Calculated properties

The (0001) surface of Ge2As2Te5 (P-3m1) was studied in r²SCAN+rVV10, where its VBM depth below vacuum equals 4.88 eV.

the orthorhombic Li2Si2O5(010) surface (Ccc2) was studied in r2SCAN, where its VBM depth below vacuum equals 6.62 eV.

The (010) surface of Li3PS4 (Pmn21) was studied in r²SCAN+rVV10, where its VBM depth below vacuum equals 6.13 eV.

Within r²SCAN+rVV10, the orthorhombic BaYCuS3(130) surface (Cmcm) is found to have a VBM depth below vacuum of 4.05 eV.

Within r²SCAN+rVV10, the tetragonal AgUF6(102) surface (P42/mcm) is found to have a VBM depth below vacuum of 7.13 eV.

Within r2SCAN, the tetragonal BiAl2Se4(100) surface (P4/nnc) is found to have a VBM depth below vacuum of 6.24 eV.

Within r²SCAN+rVV10, the orthorhombic Zn2TaN3(010) surface (Cmc21) is found to have a VBM depth below vacuum of 5.28 eV.

The (10-14) surface of MgTiN2 (R-3m) was studied in r²SCAN+rVV10, where its VBM depth below vacuum equals 4.35 eV.